Simulation summary

MACE-MPA-0 (machine-learned potential) gives Hf2Fe2In (#127) a heat of formation of -0.2 eV/atom. MS-B86bl predicts that Zr6CBi (#148) has a heat of formation of -0.4 eV/atom. PET-OMAD-S (machine-learned potential) predicts that La4SbP2Se (P2/m) has a heat of formation of -1.5 eV/atom. r2SCAN gives InMnVF6 (P-31c) a heat of formation of -2.8 eV/atom. PBEsol gives YZr2Co3 (#123) a heat of formation of -0.3 eV/atom. mBEEF gives PbSiTeO6 (#188) a heat of formation of -1.8 eV/atom. LDA predicts that TlPbI3 (#62) (remark: doubtful: it includes the strain energy of another functional's geometry) has a heat of formation of -0.9 eV/atom. PBEsol gives LaGaO (#129) a heat of formation of -2.1 eV/atom.